Computed values

compound	space group	case	functional	remark	¹⁷⁷Hf A-tensor eigenvalue of smallest magnitude [MHz]	intermediate-magnitude principal value of the ¹⁷⁷Hf hyperfine tensor [MHz]	¹⁷⁷Hf HFC principal value A_ii (greatest in magnitude) [MHz]
monoclinic HfO2	P21/c	Ca on Hf's site next to interstitial Li, charge 0, spin 1/2, about C1 symmetry, nucleus: Hf with 7 O at 2.04 to 2.24 Å, 3.43 Å from the atom with the most spin	HSE06	this charge is never the stable one; the isotropic part lacks core polarization	-8.27	-9.10	-9.74